First-principles data

Compound & System & Functional & Result \\
\hline
second transition state in the aqueous cleavage of the Si-N bond of Si(NHSiH3)2F-NHSiH3 (a cluster model of silicon nitride) by water (helped by NH4⁺) & 3 further explicit waters, etchant at 1 mol/L, associative path; at this point: H transfer & B3LYP-D4/C-PCM & Si-N bond distance (bond to the leaving group) 1.821 Å; imag. freq. (abs. value) 908 1/cm \\
second intermediate in the aqueous cleavage of the Si-N bond of Si(NH2)3-NHSiH3 (a cluster model of silicon nitride) by HF with H3O⁺ & 3 further explicit waters, etchant at 1 mol/L, its parts already together, associative path; at this point: adduct & B3LYP-D4/C-PCM & Si-N bond distance (bond to the leaving group) 1.767 Å \\
first intermediate in the aqueous cleavage of the Si-N bond of Si(NH2)2F-NHSiH3 (a cluster model of silicon nitride) by water (helped by H2PO4⁻) & 3 further explicit waters, etchant at 1 mol/L, associative path; at this point: adduct & B3LYP-D4/C-PCM & Si-N bond distance (bond to the leaving group) 1.728 Å; interatomic distance between Si and O in the new bond 1.936 Å; angle between the newly bound group and the leaving group at the reaction center 89 ° \\
fourth transition state in the aqueous cleavage of the Si-N bond of Si(NH2)2(OH)-NHSiH3 (a cluster model of silicon nitride) by H2F3⁻ & 3 further explicit waters, etchant at 1 mol/L, associative path; at this point: H transfer & B3LYP-D4/C-PCM & Si-N bond distance (bond to the leaving group) 1.904 Å; imag. freq. (abs. value) 740 1/cm \\
the first intermediate in the aqueous cleavage of the Si-N bond of Si(OSiH3)(NH2)2-NHSiH3 (a cluster model of silicon oxynitride) by water & 3 further explicit waters, in pure water, associative path; at this point: adduct & B3LYP-D4/C-PCM & Si-N bond distance (bond to the leaving group) 1.734 Å \\
reactant complex of the gas-phase silylation Cu(Me-amd) + Si2H6 → Cu(SiH3) + SiH3N(C(CH3)(NCH3))(CH3) & singlet; Me-amd: N,N'-dimethylacetamidinate & ωB97X-D3(BJ) & Si-N bond distance (bond that forms during the reaction) 3.42 Å; Mayer bond order of the Si–N bond formed in the reaction 0.07 \\
the second intermediate in the aqueous cleavage of the Si-N bond of Si(NH2)3-NHSi(OH)3 (a cluster model of silicon nitride) by HF2⁻ & 3 further explicit waters, etchant at 1 mol/L, associative path; at this point: adduct & B3LYP-D4/C-PCM & Si-N bond distance (bond to the leaving group) 1.863 Å; interatomic distance between Si and F in the new bond 1.703 Å; angle between the newly bound group and the leaving group at the reaction center 89 ° \\
transition state for C$_{6}$H$_{5}$NH$_{2}$ + SiH(OSiH$_{3}$)$_{3}$ → H$_{2}$ + Si(OSiH$_{3}$)$_{3}$(NHC$_{6}$H$_{5}$) in the gas phase & singlet path; second reactant: a molecular model of a hydride; surface modeled: silica & ωB97X-D3(BJ) & r_Si–N (forming bond) 1.86 Å; Mayer bond order of the forming Si-N bond 0.78 \\